DFT results

PET-OMAD-S (machine-learned potential) gives AlBaMg [I4/mmm, tetragonal] a stiffness matrix element C44 of 9.28 GPa, a Poisson's ratio (Hill) of 0.263, a longitudinal wave speed c_L in a polycrystal of 3.565 km/s, a S-wave velocity of the polycrystalline material of 2.023 km/s and a θ_D from the mean sound velocity of 213.6 K.
r²SCAN gives PbSi7 [R3, rhombohedral] a mass density of 4.168 g/cm3, a mean NN distance of 2.383 Å, a lattice parameter a of 9.777 Å, a lattice parameter c of 5.831 Å and a ⟨d⟩ from the Pb site to its 5 NNs of 2.767 Å.
r²SCAN+rVV10 gives Ni4SiY [Cmmm, orthorhombic] (same cell size and shape as YNi4Al) a near-Fermi-level density of states (DOS, window half-width ≈ 0.2 eV) of 0.626 states/eV per atom.
r²SCAN+rVV10 gives AsSbSe2Te [Cm, monoclinic] (remark: doubtful: it includes the strain energy of another functional's geometry) a ΔH_f of -0.14 eV/atom.
SevenNet-0 (machine-learned potential) gives TiMoZn4 [F-43m] a compression modulus of 130 GPa.
PBEsol predicts that Cd3Mg2SSe4 [R3m, rhombohedral] has a θ_D from the mean sound velocity of 207.2 K.
PET-OMat-S (machine-learned potential) predicts that Ni4BC [P4/mmm] (remark: without LO-TO splitting) has a maximum zone-center phonon frequency (no LO-TO splitting) of 581 1/cm.
r²SCAN predicts that AgAs2Ga3Te2 [P-4m2, tetragonal] has a mass density of 5.653 g/cm3, a mean NN distance of 2.554 Å, a lattice parameter a of 4.139 Å, a lattice parameter c of 12.38 Å and a ⟨d⟩ from the Ga site to its 4 NNs of 2.531 Å.